Calculated properties

[HISS] LaPdGe2Si [I4mm], -1% biaxial strain in the (100) plane: calculated bandgap = 0.0 eV